Calculated properties

formula  space group  case  method  remark  result
orthorhombic HfTi2N4  Cmcm, #63  holes in the valence band  HSE06+SOC  -  S (900 K, doping 1e+18 cm⁻³) -11 uV/K; S (900 K, doping 1e+19 cm⁻³) -8 uV/K; S (900 K, doping 1e+20 cm⁻³) 24 uV/K; S (900 K, doping 1e+21 cm⁻³) 86 uV/K
Ba2BiInSe5  Cmc21  holes  HSE06+SOC  -  S (900 K, doping 1e+18 cm⁻³) 665 uV/K; S (900 K, doping 1e+19 cm⁻³) 467 uV/K; S (900 K, doping 1e+20 cm⁻³) 270 uV/K; S (900 K, doping 1e+21 cm⁻³) 89 uV/K
rhombohedral Be2(BO3)F  R-3c, #167  conduction-band electrons  HSE06+SOC  -  S (900 K, doping 1e+18 cm⁻³) -574 uV/K; S (900 K, doping 1e+19 cm⁻³) -377 uV/K; S (900 K, doping 1e+20 cm⁻³) -189 uV/K
orthorhombic Mg2SnGeN4  Pmn2_1, #31  holes in the valence band  r2SCAN+SOC  -  S (900 K, doping 1e+18 cm⁻³) 827 uV/K; S (900 K, doping 1e+19 cm⁻³) 628 uV/K; S (900 K, doping 1e+20 cm⁻³) 430 uV/K; S (900 K, doping 1e+21 cm⁻³) 234 uV/K
SrScSi4N7  P63mc  holes  HSE06+SOC  -  S (900 K, doping 1e+18 cm⁻³) 779 uV/K; S (900 K, doping 1e+19 cm⁻³) 581 uV/K; S (900 K, doping 1e+20 cm⁻³) 382 uV/K; S (900 K, doping 1e+21 cm⁻³) 183 uV/K
triclinic CaAs3  P-1, #2  conduction-band electrons  r2SCAN+SOC  The undoped crystal's own electrons and holes change the coefficient by 10 μV/K or more up to 10¹⁹ per cm³ at 300 K, up to 10²⁰ at 600 K and up to 10²⁰ at 900 K, and the second set's often at heavier doping and lower temperature too. Those values, of which some even have their sign reversed, hang on the overlap, and on giving electrons and holes the same relaxation time. r2SCAN can close a real gap  S (900 K, doping 1e+18 cm⁻³) -21 uV/K; S (900 K, doping 1e+19 cm⁻³) -31 uV/K; S (900 K, doping 1e+20 cm⁻³) -104 uV/K
HoCuPb  P63mc  electrons  HSE06  -  S (900 K, doping 1e+18 cm⁻³) -26 uV/K; S (900 K, doping 1e+19 cm⁻³) -26 uV/K; S (900 K, doping 1e+20 cm⁻³) -27 uV/K; S (900 K, doping 1e+21 cm⁻³) -30 uV/K
monoclinic K3MoO3(PO4)  C2/m, #12  conduction-band electrons  HSE06+SOC  The electrons are so heavy that they may hop rather than move in bands, which the calculation assumes  S (900 K, doping 1e+18 cm⁻³) -774 uV/K; S (900 K, doping 1e+19 cm⁻³) -576 uV/K; S (900 K, doping 1e+20 cm⁻³) -377 uV/K; S (900 K, doping 1e+21 cm⁻³) -175 uV/K
cubic AgIn5S8  F-43m, #216  conduction-band electrons  r2SCAN+SOC  The undoped crystal's own electrons and holes change the coefficient by 10 μV/K or more up to 10¹⁸ per cm³ at 600 K and up to 10¹⁹ at 900 K, and the second set's often at heavier doping and lower temperature too. Those values hang on the gap, and on giving electrons and holes the same relaxation time. r2SCAN usually makes a gap too narrow. HSE06 gives these bands a gap of 0.95 eV  S (900 K, doping 1e+18 cm⁻³) -173 uV/K; S (900 K, doping 1e+19 cm⁻³) -164 uV/K; S (900 K, doping 1e+20 cm⁻³) -69 uV/K
hexagonal HfAuGa  P-6m2, #187  conduction-band electrons  r2SCAN+SOC  The undoped crystal's own electrons and holes change the coefficient by 10 μV/K or more up to 10²¹ per cm³ at 300 K, up to 10²¹ at 600 K and up to 10²¹ at 900 K, and the second set's often at heavier doping and lower temperature too. Those values hang on the overlap, and on giving electrons and holes the same relaxation time. HSE06 gives these bands no gap  S (900 K, doping 1e+18 cm⁻³) -14 uV/K; S (900 K, doping 1e+19 cm⁻³) -14 uV/K; S (900 K, doping 1e+20 cm⁻³) -15 uV/K; S (900 K, doping 1e+21 cm⁻³) -21 uV/K
cubic Mg4P6N12Te  I-43m, #217  holes in the valence band  r2SCAN+SOC  -  S (900 K, doping 1e+18 cm⁻³) 782 uV/K; S (900 K, doping 1e+19 cm⁻³) 584 uV/K; S (900 K, doping 1e+20 cm⁻³) 385 uV/K; S (900 K, doping 1e+21 cm⁻³) 187 uV/K
La2PtO4  Cmce  holes  HSE06+SOC  -  S (900 K, doping 1e+18 cm⁻³) 828 uV/K; S (900 K, doping 1e+19 cm⁻³) 630 uV/K; S (900 K, doping 1e+20 cm⁻³) 432 uV/K; S (900 K, doping 1e+21 cm⁻³) 237 uV/K
K2H7P3O9  P-1  holes  r2SCAN+SOC  The holes are so heavy that they may hop rather than move in bands, which the calculation assumes  S (900 K, doping 1e+18 cm⁻³) 840 uV/K; S (900 K, doping 1e+19 cm⁻³) 641 uV/K; S (900 K, doping 1e+20 cm⁻³) 443 uV/K; S (900 K, doping 1e+21 cm⁻³) 243 uV/K
orthorhombic Cu2SnSeS2  Cmc2_1, #36  conduction-band electrons  HSE06+SOC  -  S (900 K, doping 1e+18 cm⁻³) -306 uV/K; S (900 K, doping 1e+19 cm⁻³) -224 uV/K; S (900 K, doping 1e+20 cm⁻³) -135 uV/K
monoclinic Sr3Zn2P4  C2/m, #12  holes in the valence band  HSE06+SOC  -  S (900 K, doping 1e+18 cm⁻³) 13 uV/K; S (900 K, doping 1e+19 cm⁻³) 80 uV/K; S (900 K, doping 1e+20 cm⁻³) 168 uV/K; S (900 K, doping 1e+21 cm⁻³) 41 uV/K
Mg2CdSeS2  Cmc21  holes  r2SCAN+SOC  -  S (900 K, doping 1e+18 cm⁻³) 792 uV/K; S (900 K, doping 1e+19 cm⁻³) 594 uV/K; S (900 K, doping 1e+20 cm⁻³) 397 uV/K; S (900 K, doping 1e+21 cm⁻³) 210 uV/K